Calculated properties

gaseous SiF(NMe2), name: (dimethylamido)fluorosilicon by ωB97X-D3(BJ) → Si–F interatomic distance 1.631 angstrom, Si–N interatomic distance 1.704 angstrom, F-Si-N bond angle 100 deg
otherwise clean GaAs(001)-c(4×4)α, reaction PH3(g) + CH3* → PH2* + CH4(g) (exchange with a surface group; the molecule's H atom bonds to the surface group's C atom, and the rest of the molecule stays on the surface) at a surface Ga atom, a neighbouring As bears H, the dimer is the middle one of its block, 1.28 nm² cell by transition-state theory on rev-vdW-DF2//r2SCAN+rVV10 (remark: not checked against measurements) → log₁₀ of the rate of crossing the barrier from the gas, per free site, in s⁻¹, at p = 1 Torr and T = 400 °C -4.6, log₁₀ of the rate of crossing the barrier from the gas, per free site, in s⁻¹, at p = 1 Torr and T = 550 °C -3.3, log₁₀ of the rate of crossing the barrier from the gas, per free site, in s⁻¹, at p = 1 Torr and T = 700 °C -2.4, log10(k/s⁻¹) from the adsorbed state at 400 °C 1.9, log10(k/s⁻¹) from the adsorbed state at 550 °C 3.8, log10(k/s⁻¹) from the adsorbed state at 700 °C 5.1
hexagonal NbSi2 [P6222], H substituting for Si in an off-center position by PBEsol (remark: not checked against measurements) → E_f − E_f,min for H sites, Nb-rich limit bounded by zero native defect formation energy 0.54 eV, E_f − E_f,min for H sites, Si-rich limit bounded by zero native defect formation energy 2.84 eV, ΔE_f relative to the most stable H site (midpoint chemical potentials) 1.63 eV
a Si dangling bond (backed by two Si and one O) near the interface of HfO2 on Si(001), 0.6 Å into the Si from interface 2, the lower (001) face of Si against HfO2, total charge +1, reaction: Si-H + H on an anion → bare Si + H2 by HISS (remark: one path at one site in one model; the same calculation in HSE06 missed its lab check) → TS energy vs. isolated DB⁰ + H2(g) + h⁺ at the Si VBM -0.40 eV, FS energy vs. bare neutral DB, H2(g) and a hole at the Si VB edge -0.51 eV
MeCpH adsorbed on Si-terminated PtSi(011) (axes b < a < c), MeCpH: 1-methylcyclopentadiene by detailed balance with unit sticking on rev-vdW-DF2 (remark: this method missed its lab check on binding energies) → desorption rate constant at 200 °C, log10(k/s⁻¹) -3.5, desorption rate constant at 300 °C, log10(k/s⁻¹) 0.4, desorption rate constant at 400 °C, log10(k/s⁻¹) 3.1
single-layer NbOI2 sheet with the NbOI2-type lattice, with +2% biaxial strain applied, after relaxing an initially polar structure by LDA (remark: not checked against measurements) → lattice constant along the metal-oxygen chain axis 3.910 Å, lattice constant along the halogen-bridged axis 7.550 Å, vertical distance between the topmost and bottommost atoms 4.48 angstrom, metal dimerization (long minus short metal-metal distance across the halogen bridges) 1.253 Å, 2D in-plane polarization P_in 120 pC/m, metal-ion effective charge averaged over its polar off-centering 9.7 e
gaseous GaBr2, name: gallium dibromide by binary-encounter-Bethe (BEB) theory on Hartree-Fock orbitals with an ωB97M-V threshold (remark: not checked against measurements) → total cross section for ionization by electron impact at 10 eV 0.119 Å², total cross section for ionization by electron impact at 12 eV 0.488 Å², total cross section for ionization by electron impact at 15 eV 2.38 Å², total cross section for ionization by electron impact at 20 eV 5.25 Å², total cross section for ionization by electron impact at 30 eV 8.45 Å², total cross section for ionization by electron impact at 50 eV 10.6 Å²
Si, B substitutional next to a Se substitutional, charge +1, C3v symmetry, local vibrational mode: the only one, 2-fold degenerate by HSE06 at r2SCAN's lattice → harmonic vibrational frequency (64-site supercell) 666 cm-1
beta-Si3N4 (0001) (clean surface), P atom (bonded to 3 H, and to Si of the surface) of intact adsorbed PH3, surface concentration Γ = 0.67 nm⁻² by PBEsol ΔSCF on r2SCAN+rVV10 geometries (remark: its lab check passed, but had no case like this; the surface is metastable, as it has a lower form; at best metastable, as a reacted form is lower) → E_B(P 2p3/2) (adsorbate-free surface E_vac = 0, calibrated to one experimental line) 137.44 eV
Hf0.5Zr0.5O2 (polar orthorhombic, Pca2_1) co-doped with Gd on 3.12% and Ga on 3.12% of cation sites, with charge-compensating vacancies on 1.56% of the O sublattice, 0 GPa, Hf15Zr15GdGaO63 quasirandom supercell, single configuration by r2SCAN+rVV10 → effective number of nearest neighbors of Gd 6.8, mean bond distance of Gd to its bonded neighbours 2.290 angstrom, effective number of nearest neighbors of Hf 6.7, mean bond distance of Hf to its bonded neighbours 2.132 angstrom, effective number of nearest neighbors of Zr 6.6, mean bond distance of Zr to its bonded neighbours 2.140 angstrom
In2O3 with an amorphous structure, In atom (bonded to 6 O; 3.88 Å from the defect) at an O vacancy holding one H (charge -1; as H on metal; the missing O was bonded to 3 In; nearest metals In at 1.4 Å, In at 1.9 Å, In at 2.3 Å, In at 3.1 Å and In at 3.8 Å) by r2SCAN (remark: such values missed their lab check, which had only other elements; a learned potential made the glass; metals trap two of the electrons, and in HSE06 such forms are almost never as stable as charge +1; the sign means little, as η is near 1) → indium-115 quadrupolar coupling C_Q -153 MHz, quadrupole asymmetry parameter η 1
α-quartz SiO2(0001) with a geminal silanol density of 9.7 nm⁻², etch step (*O)2SiF2 + CF4(g) → (*O)SiF3 + *OCF3 (CF4 breaking the Si-O back bond), A_cell = 1.44 nm² by r2SCAN+rVV10 (remark: charges from the smooth valence density) → q_Bader(reacting O) at the TS -1.51 e, q_Bader(reacting Si) at the TS 3.28 e, q_Bader(reacting C) at the TS 2.60 e, q_Bader(reacting F) at the TS -0.85 e
isolated neutral Cs–Lu atom pair, lowest electronic state found, head-on collision, vs. center-of-mass energy by scalar-relativistic ωB97M-V (remark: not checked against measurements) → closest-approach distance at 1000 eV 0.745 angstrom, closest-approach distance at 3000 eV 0.550 angstrom
an isolated pair of neutral Ne and Se atoms, lowest electronic state found, relative to the separate atoms by scalar-relativistic ωB97M-V (remark: not checked against measurements) → interatomic potential energy U(r) at r = 1.6 Å 4.295 eV, interatomic potential energy U(r) at r = 1.8 Å 2.460 eV, interatomic potential energy U(r) at r = 2 Å 1.588 eV, interatomic potential energy U(r) at r = 2.2 Å 0.780 eV, interatomic potential energy U(r) at r = 2.4 Å 0.369 eV, interatomic potential energy U(r) at r = 2.6 Å 0.166 eV
dissociation of adsorbed TaNCl2 into adsorbed TaCl2 and adsorbed N on the N-terminated (10-11) surface of ε-TaN by harmonic transition-state theory on rev-vdW-DF2 (remark: this method missed its lab check on barriers; the saddle has no imaginary mode on a rigid slab) → base-10 logarithm of the forward reaction rate constant in s⁻¹ at 200 °C -4.0, base-10 logarithm of the forward reaction rate constant in s⁻¹ at 300 °C -1.1, base-10 logarithm of the forward reaction rate constant in s⁻¹ at 400 °C 1.0, log10(k_rev/s⁻¹) at 300 °C, per site at unit coverages 8.2
gas-phase dissociation ZnMe(OSiMe3) → ZnMe + OSiMe3 by B2GP-PLYP-D3(BJ)//ωB97X-D3(BJ) (remark: not checked against measurements) → bond dissociation energy at 0 K 4.70 eV